Calculated properties

compound	symmetry	system	theory	average lateral strain [%]
MgZn5O6	P-3m1, No. 164	-2% uniaxial deformation along [11-20]	PBE	0.636